DFT results

compound; symmetry; functional; result
SbAsTe3; C2/m; GW (G0W0@HSE06); "calculated min. direct gap 0.67 eV; QP weight at the VBM 0.77; quasiparticle weight at the conduction band minimum 0.78; calculated Eg (with SOC) 0.46 eV; calculated direct band gap with SOC 0.55 eV"
cubic ordered InAs0.75P0.25; P-43m; r2SCAN with spin–orbit coupling; "SO split-off energy 0.28 eV; VB spin splitting 0.00 meV; spin-splitting energy ΔE (CB) 0.00 meV"
tetragonal La2Rh3GaSi4; P-4m2; r²SCAN; "average atomic basin volume of lanthanum from Bader analysis 20.2 Å3; average atomic basin volume of rhodium from Bader analysis 20.6 Å3; average atomic basin volume of gallium from Bader analysis 15.8 Å3; average atomic basin volume of silicon from Bader analysis 15.2 Å3"
monoclinic Fe(SO4)F (iron fluorosulfate); C2/c; r2SCAN+U; "elastic stiffness C44 30.2 GPa; elastic stiffness C55 78.7 GPa; elastic stiffness C66 46.1 GPa; elastic stiffness C15 -42.9 GPa; elastic stiffness C25 4.5 GPa; elastic stiffness C35 11.1 GPa"